According to r2SCAN meta-GGA, CuAlSiO4 (R3c, #161) has a volume of 16 Å³ per atom.
According to phonons at Γ and the response to a field (r²SCAN+rVV10), K2AgTaTe4 (Fddd, #70) has a static dielectric constant ε_s (AMSET input) of 9.4 and an effective energy of the polar optical phonons of 12 meV.
According to r2SCAN meta-GGA, Al2SiTe (I-42d, #122) has a LTC in the direction of easiest heat flow at room temperature from the phonon Boltzmann equation at the r2SCAN level of 16.28 W m⁻¹ K⁻¹.
At the r2SCAN meta-GGA level, Tm2CdGe2 (P4/mbm) shows an upshift of the highest-wavenumber Raman line at 1% compressive linear strain of 9.87 1/cm.